Crystal  Space group  Case  Theory  Remark  Result
Nb(110) clean surface  -  reaction AlMe3 → AlMe2* + Me* (dissociative adsorption), A = 1.23 nm² per surface cell  r²SCAN+rVV10  this method missed its lab check on barriers  activation barrier from the adsorbed state 0.10 eV; saddle-point energy relative to the separated reactants -2.34 eV; activation energy of the reverse reaction 0.47 eV
bare InN(0001)-2×2 surface with In adatoms  -  reaction B(C2H5)3(g) → B(C2H5)2* + C2H5* (dissociative adsorption; B(C2H5)2 goes to the In adatom and C2H5 to the In rest atom) at an adatom and the nearest rest atom (bare In and bare In), A = 1.30 nm² per surface cell  RPBE//r²SCAN+rVV10  not checked against measurements; its electronic state is in doubt; the path was followed in a higher electronic state; the surface has already gained unpaired spins  binding energy before reaction (negative if bound) 0.47 eV
the reaction NiCp(NO)* → Ni(Cp)* + NO* on Si-terminated NiSi2(111) precovered with 5.2 I per nm²  -  1.15 nm² cell  r²SCAN+rVV10//rev-vdW-DF2  the same calculation in rev-vdW-DF2 missed its lab check on clean surfaces' barriers; an adsorbed state may be short-lived  activation energy from the adsorbed reactant 0.48 eV
gas-phase dissociative ionization e⁻ + Fe(chd)(CO)3 → Fe(CO)3 + chd⁺ + 2 e⁻  -  chd: 1,3-cyclohexadiene  ωB97M-V//ωB97X-D3(BJ)  not checked against measurements; the double hybrid and the other functionals disagree  0 K thermochemical threshold energy 10.28 eV
non-defective Si–O bond near the monoclinic HfO₂(001)/amorphous SiO₂ interface  -  0.6 Å into the amorphous SiO2 from interface 1, total charge 0, reaction: Si-O + HF → Si-F + H-O  HISS + transition-state theory with a kT/h prefactor  one path at one site in one model; the bonds that change differ from those named; an end point may not be fully relaxed; not checked against measurements  common logarithm of the forward rate coefficient in s⁻¹, with zero-point correction, at 125 °C -10.4; common logarithm of the forward rate coefficient in s⁻¹, with zero-point correction, at 400 °C -0.7; log10(k_rev/s⁻¹) with zero-point energy correction at 125 °C -0.8; log10(k_rev/s⁻¹) with zero-point energy correction at 400 °C 5.0
AlN (aluminum nitride)  -  H interstitial paired with a substitutional Zn impurity at the Al site, total magnetic moment 1 μB for q = +1 and 0 μB for q = 0  HISS + one-dimensional multiphonon theory with HSE06 coupling  other routes probably dominate; such values missed their lab check badly, and real capture can be far faster  direct multiphonon hole capture cross-section at 300 K, charge state 0 4.5e-17 cm²
GaN(10-10) with one NH₂ on each top Ga and one H on each top N, after 1.0 NH₂ per nm² are replaced by Cl  -  surface area of 0.99 nm² per cell  r²SCAN+rVV10  -  VBM of the upper half of the slab vs. vacuum -5.70 eV; CBM of the slab's upper half vs. vacuum -2.89 eV
C  Fd-3m  Al on C's site next to Sn on C's site, in its lowest form at each charge  HSE06 hybrid DFT  -  algebraically smallest eigenvalue of P_ij, the elastic dipole tensor, in the +1 charge state with E_F at the valence-band edge (positive if the crystal expands) 35.5 eV; intermediate principal value of the elastic dipole tensor (positive = expansive) for charge state +1, Fermi level at the VBM 79.3 eV; largest elastic dipole eigenvalue at charge +1, Fermi energy at the valence-band maximum (positive if the lattice expands) 79.3 eV
cleavage of the Si–O bond by aqueous OH⁻ in the Si(OSiH₃)(OH)₂-OSiH₃ cluster model of SiO₂  -  +1 explicit H2O, [etchant] = 1 M, associative route  ωB97M-V/C-PCM//B3LYP-D4  this method missed its lab check; the change with temperature is unreliable; with so few waters the barrier may be far off  log10(k_Eyring/s⁻¹) per bond at 80 °C with 1 mol/L etchant 5.8
reaction Al(N(CH3)2)Cl2* → Al(N(CH3)2)Cl* + Cl* on Al/Cu-terminated θ-CuAl2(101)  -  -  rev-vdW-DF2  this method missed its lab check  activation energy from the adsorbed reactant 0.42 eV; transition-state level on the energy profile, with the gas-phase reactant as zero -1.70 eV
CpH adsorbed on Al/Cu-terminated η2-CuAl(001) (axes b < c < a)  -  -  optB88-vdW//rev-vdW-DF2  the same calculation in rev-vdW-DF2 missed its lab check  adsorbate binding energy (negative = attractive) -1.73 eV; ΔE_form (ref. CH₄(g) and H₂(g)) 4.24 eV
4H-SiC  P63mc  B on Si's site next to Be on Si's site, 4H polytype, charge 0, spin 1/2, on the hexagonal site of Si and the hexagonal site of Si, about C1 symmetry, nucleus: Si with 4 C at 1.86 to 1.93 Å, 1.86 Å from the atom with the most spin  HSE06 hybrid DFT  the cell is far too small for this state; the isotropic part lacks core polarization  ²⁹Si Fermi contact term 11.1 MHz; axial component b of the ²⁹Si hyperfine tensor (A∥ = a + 2b) -0.94 MHz
β-Si₃N₄(0001) with NH₂ and NH coverages of 6.0 and 6.0 nm⁻²  -  etch step (*N)2(*NH)Hf(NH2) + HF(g) → (*N)2(*NH)HfF + NH3(g) (HF replacing NH2; Hf in place of the reacting Si atom; the site also has a dative bond to *NH), simulation cell of 1.50 nm²  r²SCAN+rVV10  the saddle covers only a later part of the step; the saddle may be that of another motion  Δμ_z per cell (TS − initial surface, z pointing out of the surface) -0.10 e Å
amorphous ternary oxide containing indium and gallium in a mole ratio of 2 to 1  -  In atom (bonded to 5 O; 3.64 Å from the defect) at interstitial H (charge -1; as H on metal; nearest metals Ga at 1.7 Å, In at 1.9 Å, Ga at 3.0 Å, In at 3.2 Å and In at 3.4 Å)  r2SCAN meta-GGA  such values missed their lab check, which had only other elements; a learned potential made the glass; the structure isn't a minimum in HSE06; usually not the lowest form at this charge  ¹¹⁵In C_Q 246 MHz; quadrupolar asymmetry parameter η_Q 0.56
Re (rhenium)  #194  (0001)[1-100] shear loading, all other σ_ij = 0  RPBE  the same calculation in r2SCAN missed its lab check; in r2SCAN the structure is unstable, or nearly so, even before it's strained; earlier instabilities weren't tested  τ_ideal (true shear stress, first peak) 10.1 GPa
bare Ta(110) surface  -  ordered monolayer of the alkyne C8H6 (R-C≡CH → RCC* + ½ H2, R = phenyl), molecular coverage 3.72 nm⁻², 2 per periodic cell  rev-vdW-DF2  this kind of calculation missed its lab check; such changes were mostly too negative  Φ_coated − Φ_uncoated -0.83 eV
O interstitial near the amorphous Al₂O₃/amorphous InGaZn₄O₇ interface  -  depth of 0.1 Å in amorphous Al₂O₃ from interface 1, 2 O neighbor(s) in charge state +2, 2 Al and 3 Zn neighbor(s) in charge state -2  TASK  one site in one model; not converged with the cell's size; its depth differs with its charge; the same calculation in HSE06 missed its lab check  effective correlation energy U (negative for negative-U behavior), charge state +1 -0.43 eV
initially bare α-Al2O3(1-102), after adsorbing 6.6 HF per nm²  -  1.22 nm² cell  r²SCAN+rVV10  from a provisional projection  mean ICOHP per H-O bond, added H with 1 O neighbors -9.04 eV; average H–O ICOBI of added H atoms coordinated to 1 O 0.73
gaseous GeH2(NH2)2  -  name: diaminogermane  binary-encounter-Bethe (BEB) theory on G0W0 levels//ωB97X-D3(BJ)  not checked against measurements  total electron ionization cross section at 70 eV 9.91 Å²; total electron ionization cross section at 100 eV 9.54 Å²; total electron ionization cross section at 200 eV 7.46 Å²; total electron ionization cross section at 500 eV 4.32 Å²; total electron ionization cross section at 1000 eV 2.60 Å²
gas-phase dissociative electron attachment e⁻ + BPhCl2 → BCl2 + Ph⁻  -  -  ωB97M-V//ωB97X-D3(BJ)  not checked against measurements  0 K thermochemical threshold energy 4.06 eV
CCH₂NH₂* on Co/Si-terminated CoSi₂(110)  -  -  r²SCAN+rVV10//rev-vdW-DF2  the same calculation in rev-vdW-DF2 missed its lab check  ΔE_form with CH₄, NH₃ and H₂ gases as the energy reference 2.09 eV
Zn₂SnO₄ (P₄₁₂₂) doped with F on 1.56% of the O sites (7.7×10²⁰ cm⁻³)  -  periodic neutral doping, mixed 3 Zn / 1 Sn neighbour shell, cell fixed at the r2SCAN lattice of the undoped host, site symmetry 1, no SOC  LAK on r²SCAN geometries  not checked against measurements; another form is close in energy, and other methods may prefer it  Fermi level relative to the conduction band minimum 0.936 eV
clean m-ZrO₂(-111)  -  surface Zr atom (bonded to 6 O, and to F of the adsorbate; 0.9 Å below the adsorbate-free surface's top heavy atom; one of 2 alike) beside intact adsorbed octafluorocyclobutane, coverage 0.75 × 10¹⁴ cm⁻²  HSE06 ΔSCF on r²SCAN+rVV10 geometries  its lab check passed, but had no case like this; less sure for a transition metal in a compound  Zr 3d5/2 binding energy shift relative to the substrate peak -0.04 eV
subsurface interstitial P under the Ir(100) surface  -  1.7 P atoms/nm², most stable site 2.15 to 4.3 Å deep  RPBE on rescaled rev-vdW-DF2 geometries  the same calculation in rev-vdW-DF2 missed its lab check on pure metals; the real surface reconstructs, unlike this one; a host atom moved far off its site; reference state: not fully relaxed  relative energy (on-surface phosphorus taken as zero) 4.32 eV